| Compound | Space group | System | Method | Remark | Result |
|---|---|---|---|---|---|
| Ti₂GaN MAX phase | - | +1.6% [11̄00] uniaxial strain | r²SCAN+SOC | - | density of states within about 0.2 eV of the Fermi energy 0.412 states/eV per atom |
| trigonal CNb₂ | P3̄m1 | with the lattice vectors of CV₂ | LAK | - | density of states within about 0.2 eV of the Fermi energy 0.485 states/eV per atom; ⟨vF⟩ 5.143 10⁵ m/s |
| tetragonal AmO₂ | I4₁/amd | - | DFT-PBEsol | doubtful | density of states within about 0.2 eV of the Fermi energy 0.794 states/eV per atom; spin polarisation near the Fermi level 100 % |
| CuGa2Te4 | I-42m | started as I-42m | DFT (LDA) | - | density of states within about 0.2 eV of the Fermi energy 0.449 states/eV per atom; relative energy E_rel (reference: Fmm2 structure) -0.44 meV per atom |
| hexagonal Pt₂In | P6₃/mmc | with the lattice vectors of Ni₂In | PBEsol+SOC | - | density of states within about 0.2 eV of the Fermi energy 0.278 states/eV per atom |
| monoclinic Ni₃Au₃Sn₂ | Pm | biaxial ε∥ = +0.8%, (001) plane | rSCAN | - | density of states within about 0.2 eV of the Fermi energy 0.500 states/eV per atom |
| tetragonal Fe₆CoPt₂Ni | P4mm | - | DFT-PBEsol | - | density of states within about 0.2 eV of the Fermi energy 0.845 states/eV per atom; spin polarisation near the Fermi level -46.41 %; max. atomic spin moment ms 2.900 Bohr magnetons |
| Nb3Ta5 | P4/mmm | on the lattice of V3Ta5 | WC | - | density of states within about 0.2 eV of the Fermi energy 1.275 states/eV per atom |
| hexagonal NbS₂ | P6̄m2 | - | DFT (LDA) | - | density of states within about 0.2 eV of the Fermi energy 0.899 states/eV per atom; ⟨vF⟩ 2.374 10⁵ m/s |
| tetragonal NbAlMo₆ | P4/mmm | biaxial ε∥ = +4.5%, (001) plane | hybrid DFT (HSE06) | - | density of states within about 0.2 eV of the Fermi energy 0.824 states/eV per atom |
| V5Pd | P4/mmm | +1.6% biaxial strain in the (001) plane, other dimensions held | OFR2 | - | density of states within about 0.2 eV of the Fermi energy 1.121 states/eV per atom |
| Sc4TiCd5 | P4/mmm | +0.5% biaxial strain in the (110) plane | HISS | - | density of states within about 0.2 eV of the Fermi energy 0.469 states/eV per atom; spin polarisation near the Fermi level -6.04 %; max. atomic spin moment ms 1.251 Bohr magnetons |